First-principles data

Experiment gives FePt (P4/mmm) a = 2.719, c = 3.722 Å (ordered FePt, small tetragonal cell). Experiment gives FePt (tetraferroplatinum, tetragonal, P4/mmm) a density of 15.16 g/cm³. DFT-PBEsol gives L10 iron platinum a crystal density of 15.54 g/cm^3, a mean nearest-neighbour (NN) spacing of 2.657 Å, an a-axis length of 2.686 Å, a c-axis length of 3.717 Å and a mean distance between the iron site and the 12 closest atoms of 2.667 Å.
DFT-r2SCAN predicts that PdSn6 [P4/mmm] has a crystal density of 7.647 g/cm^3, a mean nearest-neighbour (NN) spacing of 2.958 Å, an a-axis length of 4.618 Å, a c-axis length of 8.335 Å and a mean radius of the first coordination shell around the tin site of 3.235 Å.
DFT-PBEsol predicts that LaPd3 [P63/mmc] has a crystal density of 10.58 g/cm^3, a mean nearest-neighbour (NN) spacing of 2.864 Å, an a-axis length of 5.872 Å, a c-axis length of 9.633 Å and a mean distance between the lanthanum site and the 12 closest atoms of 2.956 Å.
r²SCAN+D3(BJ) predicts that MgSc2Te4 [R-3m] has a crystal density of 5.148 g/cm^3, a mean nearest-neighbour (NN) spacing of 2.875 Å, an a-axis length of 4.140 Å, a c-axis length of 40.72 Å and a mean distance between the scandium site and the 6 closest atoms of 2.947 Å.
DFT-r2SCAN predicts that Pd8Zn3 [C2/m] has a crystal density of 10.84 g/cm^3, a mean nearest-neighbour (NN) spacing of 2.680 Å, an a-axis length of 8.654 Å, a lattice constant b of 3.816 Å, a c-axis length of 10.11 Å and a β (conventional cell) of 106.0 deg.
r²SCAN+D3(BJ) predicts that ZnGa2SnO6 [P-6m2] has a crystal density of 6.095 g/cm^3, a mean nearest-neighbour (NN) spacing of 1.968 Å, an a-axis length of 3.329 Å, a c-axis length of 11.91 Å and a mean distance between the tin site and the 5 closest atoms of 1.950 Å.
DFT-PBEsol predicts that YPtMn [Pmma] (remark: not the ground state) has a crystal density of 9.954 g/cm^3, a mean nearest-neighbour (NN) spacing of 2.519 Å, an a-axis length of 4.038 Å, a lattice constant b of 3.830 Å, a c-axis length of 7.312 Å and a mean distance between the platinum site and the 3 closest atoms of 2.530 Å.
DFT-HSE06 predicts that BeZn4Se5 [I-4] has a crystal density of 5.080 g/cm^3, a mean nearest-neighbour (NN) spacing of 2.352 Å, an a-axis length of 8.820 Å, a c-axis length of 5.591 Å and a mean distance between the zinc site and the 4 closest atoms of 2.463 Å.
DFT-r2SCAN predicts that MgCdCo2Te4 [I-4m2] has a crystal density of 6.779 g/cm^3, a mean nearest-neighbour (NN) spacing of 2.673 Å, an a-axis length of 5.724 Å, a c-axis length of 11.44 Å and a mean distance between the cobalt site and the 6 closest atoms of 2.784 Å.
DFT-r2SCAN predicts that CaNiO2 [Pmmn] (pressure: 2 GPa) has a crystal density of 4.907 g/cm^3, a mean nearest-neighbour (NN) spacing of 2.132 Å and a mean distance between the nickel site and the 2 closest atoms of 2.059 Å.
DFT-r2SCAN predicts that Ba2ScSnO6 [P4/mmm] (P4/mmm-ordered, unlike-pair fraction 33%) has a crystal density of 6.174 g/cm^3 and a mean nearest-neighbour (NN) spacing of 2.233 Å.
DFT-r2SCAN predicts that Mg3GeO [Pm-3m] has a crystal density of 3.627 g/cm^3, a mean nearest-neighbour (NN) spacing of 2.273 Å, an a-axis length of 4.198 Å and a mean distance between the magnesium site and the 2 closest atoms of 2.099 Å.
Experiment gives Ba2CoMoO6 (Fm-3m) a = 8.086 Å. DFT-PBEsol gives Ba2CoMoO6 [Fm-3m] a crystal density of 6.850 g/cm^3, a mean nearest-neighbour (NN) spacing of 2.124 Å, an a-axis length of 7.987 Å and a mean distance between the cobalt site and the 6 closest atoms of 2.061 Å.
DFT-PBEsol gives SrMo2O4 [Imma] a crystal density of 6.577 g/cm^3, a mean nearest-neighbour (NN) spacing of 2.150 Å, an a-axis length of 6.961 Å, a lattice constant b of 6.962 Å, a c-axis length of 7.159 Å and a mean distance between the strontium site and the 4 closest atoms of 2.364 Å.
DFT-PBEsol gives FeRh2Pt3 [P3m1] a crystal density of 16.71 g/cm^3, a mean nearest-neighbour (NN) spacing of 2.640 Å, an a-axis length of 2.710 Å, a c-axis length of 13.22 Å and a mean distance between the rhodium site and the 12 closest atoms of 2.701 Å.
DFT-PBEsol predicts that ZrTa2Fe3 [P4/mmm] (ferromagnetic (100) sheets with alternating magnetization) has a crystal density of 11.89 g/cm^3 and a mean nearest-neighbour (NN) spacing of 2.620 Å.